Computed values

According to HSE06, N_O in Li4O5U [#87] (Wyckoff position 2b at (0, 0, 0.5)) has a (0/+1) donor level above the valence band of 0.89 eV, a (0/+1) donor level below the conduction band of 3.14 eV, a (-1/0) acceptor level above the valence band of 1.62 eV and a (-1/0) acceptor level below the conduction band of 2.42 eV.